ordered Hf0.5Zr0.5NbGe [I4mm] by MACE-MPA-0 (machine-learned potential) (remark: without LO-TO splitting) -> maximum zone-center phonon frequency (no LO-TO splitting) 233 cm-1
ordered Mg0.5Cd0.5S [I-42d] by GGA-PBEsol (remark: without LO-TO splitting) -> maximum zone-center phonon frequency (no LO-TO splitting) 347 cm-1
GaSrN [P4/nmm], -3% uniaxial strain along [100], other dimensions held by MACE-MPA-0 (machine-learned potential) (remark: without LO-TO splitting) -> maximum zone-center phonon frequency (no LO-TO splitting) 610 cm-1
monoclinic zirconium(IV) molybdate [C2/c], -2.4% uniaxial strain along [010] by GGA-PBEsol (remark: without LO-TO splitting) -> maximum zone-center phonon frequency (no LO-TO splitting) 998 cm-1
SnCd2SrSi [I4mm] by HSE (remark: without LO-TO splitting) -> maximum zone-center phonon frequency (no LO-TO splitting) 312 cm-1
ULi3O4 [I4/mmm], +1% uniaxial strain along [100] by r²SCAN (remark: doubtful; without LO-TO splitting) -> maximum zone-center phonon frequency (no LO-TO splitting) 605 cm-1
rhombohedral trinickel carbide by PET-OMAD-S (machine-learned potential) (remark: without LO-TO splitting) -> maximum zone-center phonon frequency (no LO-TO splitting) 707 cm-1
SnNiLuLi [F-43m], +2% biaxial strain in the (001) plane, other dimensions held by HSE (remark: without LO-TO splitting) -> maximum zone-center phonon frequency (no LO-TO splitting) 365 cm-1
Ag3AsSe4 [P-43m] by r²SCAN (remark: without LO-TO splitting) -> maximum zone-center phonon frequency (no LO-TO splitting) 234 cm-1
CuV2O6 (copper(II) metavanadate) [P-1], -0.5% uniaxial strain along [001] by GGA-PBEsol (remark: without LO-TO splitting) -> maximum zone-center phonon frequency (no LO-TO splitting) 943 cm-1
InScLaN3 [Imm2] by r²SCAN (remark: without LO-TO splitting) -> maximum zone-center phonon frequency (no LO-TO splitting) 505 cm-1
ordered In0.5Ga0.5S0.25Se0.75 [Pm] by rVV10 (remark: without LO-TO splitting) -> maximum zone-center phonon frequency (no LO-TO splitting) 278 cm-1